When AlScGe2O7 (C2) is calculated with TASK, the harmonic mean of the directional hole effective masses is 3.730 m₀.
We ran r²SCAN on manganese orthostannate (Mn2SnO4) (Cmmm) (remark: doubtful) and found that its harmonic mean of the directional hole effective masses is 1.136 m₀.
We ran r²SCAN on CaZr2TeO8 (Cmmm) and found that its harmonic mean of the directional hole effective masses is 2.274 m₀.
We ran r²SCAN on Pb2Zn3STe4 (R3m) and found that its harmonic mean of the directional hole effective masses is 0.335 m₀.
We ran HSE06 on CaAl2TiO6 (R-3) (remark: doubtful) and found that its harmonic mean of the directional hole effective masses is 1.008 m₀.
We ran PBEsol on Cs5AgCl4 (I4/mmm) and found that its harmonic mean of the directional hole effective masses is 0.466 m₀, its GH is 5.73 GPa, its polycrystalline Young's modulus (Hill) is 14.89 GPa, its C11 is 19.52 GPa and its C12 is 13.44 GPa.
We ran PBEsol on MgIn2HfO6 (R3) (remark: doubtful) and found that its harmonic mean of the directional hole effective masses is 2.682 m₀.
We ran MS0 on LaMnNbO6 (P312) and found that its harmonic mean of the directional hole effective masses is 2.129 m₀ and its largest on-site spin moment is 2.723 μB.
We ran MGGAC on TlPbGaH6 (P3m1) and found that its harmonic mean of the directional hole effective masses is 0.885 m₀.
When Sr3SSe2 (P-3m1) is calculated with TASK, the harmonic mean of the directional hole effective masses is 0.624 m₀.
When MgZnPb2Br8 (C2/m) is calculated with rVV10, the harmonic mean of the directional hole effective masses is 0.816 m₀, the GH is 9.31 GPa, the polycrystalline Young's modulus (Hill) is 24.21 GPa, the frequency of the highest optical mode at Γ in the computed cell is 209.6 cm^-1, the energy of mixing ΔE_mix (reference states: MgPbBr4 and ZnPbBr4, both in space group P2/m) is 0.836 meV/atom and the Hill-averaged Poisson ratio is 0.300.
When Sn2Ge4SeTe5 (P3m1) is calculated with r²SCAN, the harmonic mean of the directional hole effective masses is 0.531 m₀, the GH is 20.89 GPa, the polycrystalline Young's modulus (Hill) is 50.98 GPa, the C11 is 84.04 GPa and the C12 is 19.33 GPa.